Computed values

AgSSeTeTlZr in P2_1/m
functional: r²SCAN+rVV10
interband imaginary permittivity ε″ at 3 eV: 10
interband imaginary permittivity ε″ at 5 eV: 11

IrRuScSi in F-43m
functional: r2SCAN
interband imaginary permittivity ε″ at 3 eV: 12
interband imaginary permittivity ε″ at 5 eV: 21

Ni5PtZn6 in Cmmm
functional: r2SCAN
interband imaginary permittivity ε″ at 3 eV: 8.6
interband imaginary permittivity ε″ at 5 eV: 7.7

B6NbTi2 in P6/mmm
functional: r2SCAN
interband imaginary permittivity ε″ at 0.5 eV: 17
interband imaginary permittivity ε″ at 0.75 eV: 21
interband imaginary permittivity ε″ at 1 eV: 22
interband imaginary permittivity ε″ at 1.25 eV: 20
interband imaginary permittivity ε″ at 1.5 eV: 20
interband imaginary permittivity ε″ at 2 eV: 20

Cu15Au4Ge in P4/mmm
functional: r2SCAN
interband imaginary permittivity ε″ at 3 eV: 7.7
interband imaginary permittivity ε″ at 5 eV: 5.5

Ba2O5Zr2 in Imma
functional: r2SCAN
interband imaginary permittivity ε″ at 0.5 eV: 12
interband imaginary permittivity ε″ at 0.75 eV: 5.8
interband imaginary permittivity ε″ at 1 eV: 3.7
interband imaginary permittivity ε″ at 1.25 eV: 2.4
interband imaginary permittivity ε″ at 1.5 eV: 1.4
interband imaginary permittivity ε″ at 2 eV: 2.0

Al4Ir2LaPd in R-3m
functional: r2SCAN
interband imaginary permittivity ε″ at 3 eV: 9.0
interband imaginary permittivity ε″ at 5 eV: 5.8

Ag7Mg2 in Cmcm
functional: r2SCAN
interband imaginary permittivity ε″ at 0.5 eV: 73
interband imaginary permittivity ε″ at 0.75 eV: 38
interband imaginary permittivity ε″ at 1 eV: 24
interband imaginary permittivity ε″ at 1.25 eV: 14
interband imaginary permittivity ε″ at 1.5 eV: 8.0
interband imaginary permittivity ε″ at 2 eV: 3.6

InRuY in P-62m
functional: r2SCAN
interband imaginary permittivity ε″ at 3 eV: 12
interband imaginary permittivity ε″ at 5 eV: 5.5

Ga3La2PtZn4 in P-4m2
functional: r2SCAN
interband imaginary permittivity ε″ at 0.5 eV: 79
interband imaginary permittivity ε″ at 0.75 eV: 46
interband imaginary permittivity ε″ at 1 eV: 32
interband imaginary permittivity ε″ at 1.25 eV: 28
interband imaginary permittivity ε″ at 1.5 eV: 25
interband imaginary permittivity ε″ at 2 eV: 22

SrRhPdGa2 in P4/nmm
functional: r2SCAN
interband imaginary permittivity ε″ at 0.5 eV: 92
interband imaginary permittivity ε″ at 0.75 eV: 47
interband imaginary permittivity ε″ at 1 eV: 37
interband imaginary permittivity ε″ at 1.25 eV: 26
interband imaginary permittivity ε″ at 1.5 eV: 20
interband imaginary permittivity ε″ at 2 eV: 12

Sc4SnGe2 in I-42d
functional: r2SCAN
interband imaginary permittivity ε″ at 0.5 eV: 23
interband imaginary permittivity ε″ at 0.75 eV: 31
interband imaginary permittivity ε″ at 1 eV: 40
interband imaginary permittivity ε″ at 1.25 eV: 27
interband imaginary permittivity ε″ at 1.5 eV: 25
interband imaginary permittivity ε″ at 2 eV: 20

CrGaO8Pt2 in Cmmm
functional: r2SCAN
interband imaginary permittivity ε″ at 0.5 eV: 16
interband imaginary permittivity ε″ at 0.75 eV: 14
interband imaginary permittivity ε″ at 1 eV: 4.3
interband imaginary permittivity ε″ at 1.25 eV: 2.7
interband imaginary permittivity ε″ at 1.5 eV: 2.7
interband imaginary permittivity ε″ at 2 eV: 2.5

NaAg2F4 in I41/amd
functional: r2SCAN
interband imaginary permittivity ε″ at 0.5 eV: 2.5
interband imaginary permittivity ε″ at 0.75 eV: 0.23
interband imaginary permittivity ε″ at 1 eV: 0.18
interband imaginary permittivity ε″ at 1.25 eV: 0.18
interband imaginary permittivity ε″ at 1.5 eV: 0.12
interband imaginary permittivity ε″ at 2 eV: 0.25

Ag6Al3La2 in P-62m
functional: r2SCAN
interband imaginary permittivity ε″ at 0.5 eV: 72
interband imaginary permittivity ε″ at 0.75 eV: 56
interband imaginary permittivity ε″ at 1 eV: 50
interband imaginary permittivity ε″ at 1.25 eV: 40
interband imaginary permittivity ε″ at 1.5 eV: 26
interband imaginary permittivity ε″ at 2 eV: 13

BaGa2Pt4 in P4_2/mnm
functional: r2SCAN
interband imaginary permittivity ε″ at 3 eV: 13
interband imaginary permittivity ε″ at 5 eV: 6.0